Calculated properties

Within PBE, yttrium gallium aluminum oxide (YGaAl2O6) (space group No. 146) is found to have an energy relative to the R32 ordering with 100% unlike pairs of -71.72 meV per atom.